| formula | symmetry | system | functional | ¹⁴N isotropic hyperfine coupling constant [MHz] | dipolar hyperfine coupling T of ¹⁴N (A∥ = A_iso + 2T) [MHz] | quadrupolar coupling constant C_Q for nitrogen-14 [MHz] | ∫(ρ↑ − ρ↓) dV over the atom's Voronoi cell [electrons] |
|---|---|---|---|---|---|---|---|
| AlN | - | Li substituting for Al, charge +1, spin 3/2, about C3v symmetry, nucleus: N with 3 Al at 1.89 to 1.92 Å and 1 Li at 2.09 Å, with the most spin, mean of 3 alike | PBEsol on HSE06 geometries | 4.00 | 8.05 | 3.68 | 0.555 |
| wurtzite GaN | P63mc | F on N's site next to Fe on Ga's site, charge +2, spin 5/2, about Cs symmetry, nucleus: N with 1 Fe at 1.91 Å and 3 Ga at 1.95 to 1.97 Å, 1.91 Å from the atom with the most spin, mean of 2 alike | PBEsol on HSE06 geometries | 3.44 | 0.91 | -0.74 | 0.236 |